DFT results

Calculations on the recoil ejection of S from the surface of monolayer of MoS2, with one top S in 16 missing (outermost surface S, 3-fold coordinated to Mo, kicked straight out along the normal, lateral cell area 1.40 nm², 0 K) with PBEsol on r²SCAN geometries (remark: not checked against measurements) yield a frozen-atom removal energy (to take neutral S far away with every atom frozen) of 6.69 eV.
With ωB97M-V/SMD//B3LYP-D4, we obtain for the cleavage of the Si–O bond by HF in water for the Si(OH)3-OSi(OH)F2 cluster model of SiO2 (associative attack at 1 molar etchant, with 3 more water molecules included explicitly) (remark: this method missed its lab check) a Gibbs energy barrier at 25 °C (largest rise from the reactants or any minimum reached first) of 37.0 kJ/mol, a log10 of the Eyring rate per bond in s⁻¹ (25 °C, 1 mol/L of etchant) of 6.3 and a log10 of the second-order Eyring rate constant per bond in L mol⁻¹ s⁻¹ (25 °C, dilute limit) of 6.3.
Calculations on CF2 adsorbed on bare β-Ga2O3(010) (coverage 0.73 per nm², intact) with r²SCAN+rVV10 (remark: the surface is metastable, as it has a lower form; at best metastable, as a reacted form is lower in r2SCAN+rVV10; a bond of the surface opens) yield a shortest bond from adsorbate C to surface Ga of 2.03 Å, a shortest bond from adsorbate C to surface O of 1.37 Å and a largest change in C-F bond length on adsorption of 0.073 Å.
Calculations on Si_i in Ni2Si in No. 62 with r²SCAN + defect scattering theory (remark: not checked against measurements; may not be converged with the cell's size; a host atom left its site as it relaxed; may depend on the cell's size) yield a residual resistivity in the dilute limit (averaged over directions) of 30.1 μΩ cm per at.%, a residual resistivity in the dilute limit (along a) of 30.0 μΩ cm per at.%, a residual resistivity in the dilute limit (along b) of 26.1 μΩ cm per at.% and a residual resistivity in the dilute limit (along c) of 34.1 μΩ cm per at.%.
With LAK on r²SCAN geometries, we obtain for a Zn atom (bonded to 4 O; 3.95 Å from the defect) at interstitial H (charge -1; as a hydroxyl; nearest metals Ga at 2.4 Å, Zn at 2.6 Å, In at 2.7 Å, In at 2.7 Å and Zn at 3.0 Å) in amorphous In-Ga-Zn oxide (In:Ga:Zn = 1:3:6) (remark: such values missed their lab check; a learned potential made the glass; metals trap two of the electrons, and in HSE06 such forms are almost never as stable as charge +1) a quadrupole coupling C_Q of ⁶⁷Zn of 15.3 MHz.
Calculations on Sc2RuIn in P4/mmm (r2SCAN structure) with r²SCAN + Boltzmann transport with a constant mean free path (remark: this method missed its lab check) yield an ordinary weak-field Hall coefficient at 295 K (negative if electron-like) (field along a) of 3.00 ×10⁻¹⁰ m³/C, an ordinary weak-field Hall coefficient at 295 K (negative if electron-like) (field along c) of 9.27 ×10⁻¹⁰ m³/C and an ordinary weak-field Hall coefficient at 295 K (negative if electron-like) (averaged over directions) of 5.09 ×10⁻¹⁰ m³/C.
With ωB97M-V//ωB97X-D3(BJ), we obtain for the gas-phase dissociative ionization e⁻ + TeEtF → TeF + C2H5⁺ + 2 e⁻ (remark: not checked against measurements) a thermochemical threshold energy at 0 K of 10.20 eV.
Calculations on the reaction Sr-O + H2O → Sr-OH + H-O of one molecule with one Sr-O bond in amorphous SrTiO3 (at one 2.59 Å bond picked as typical, with the attacked Sr bonded to 7 O, and the leaving O to 1 Ti and 3 Sr at angles of 89°, 97° and 110° to the bond) with rev-vdW-DF2 on r²SCAN+rVV10 geometries (remark: barely checked against measurements; a learned potential made the glass; other bonds change too; probably about 0.2 eV too low, to judge by coupled cluster on molecules; the search is unsure in glasses with a metal; the attacked bond doesn't fully break) yield a transition-state energy (relative to the free gas and the empty glass) of 0.33 eV and an activation barrier (from the molecule's lowest state beside the bond) of 0.23 eV.
Calculations on the unimolecular gas-phase decomposition of AlCl2(OSiH3) to AlCl2 + SiH3O with PBE0-D3(BJ)//ωB97X-D3(BJ) (remark: not checked against measurements) yield a bond dissociation energy at 0 K of 5.41 eV.
With DD-RSH-CAM, we obtain for Cl on C's site in B4C in Cm (on the 2a site with 4 B neighbours at a mean 1.56 Å) (remark: the carriers may be the host's own) a lowest stable charge of -2 e.
Calculations on ligand dissociation Ni(CH3CH(CH2)NC(CH3)NCH(CH3)CH3)* → Ni* + CH3CH(CH2)NC(CH3)NCH(CH3)CH3* on the mixed Al/Ni-terminated (110) face of NiAl with RPBE//rev-vdW-DF2 (remark: the saddle has no imaginary mode on a rigid slab) yield an activation barrier from the adsorbed reactant of 0.71 eV.
Calculations on the reaction MoOF4 → MoOF4* (in which the surface's Si-H bond parts) on Si(100)-2×1:H, with a single H on every dimer atom (simulation cell cross-section 1.18 nm²) with rev-vdW-DF2//r²SCAN+rVV10 (remark: not checked against measurements; other bonds change too; the path was followed in a higher electronic state) yield a reaction energy (from the separated reactants to the adsorbed products) of -0.47 eV.
Calculations on polar Pca2₁ ZrO2 containing Mg on 3.12% of cation sites together with compensating O-site vacancies on 1.56% of O sites (no applied stress, one quasirandom Zr31MgO63 supercell, single-domain homogeneous reversal by way of the T phase (P4_2/nmc)) with r²SCAN+rVV10 (remark: this method missed its lab check; real films switch at far lower fields) yield an intrinsic coercive field from the path's steepest slope (forward) of 8.7 MV/cm and an intrinsic coercive field from the path's steepest slope (backward) of 7.0 MV/cm.
With r²SCAN+rVV10, we obtain for an isolated TiO2(112) slab of 2 cation layers cleaved from bulk anatase (I41/amd) (before adsorption) (remark: this method missed its lab check; the film left that phase as it relaxed, and what it became depends on the search) a change from the bulk in the spacing between cation layers 1 and 2 (counted from the surface, mean of both faces) of -19.1 %.
Calculations on the removal of one surface atom as H2O(g) on rearranged form of amorphous SiO2 with free OH, after adsorbing 5.5 HF per nm² (1.45 nm² cell) with RPBE//r²SCAN+rVV10 (remark: not checked against measurements; a rebuilt layer, which a real surface needn't reach; an upper bound; one patch of a glass that a learned potential made) yield a removal energy (at the easiest site found, with any ligands taken from the surface) of -0.11 eV.
Calculations on CH3NC(CH2)N/NiSi2(111) (Si-terminated) with optB88-vdW//rev-vdW-DF2 (remark: the same calculation in rev-vdW-DF2 missed its lab check) yield a formation energy (against CH4(g), NH3(g) and H2(g)) of 3.06 eV.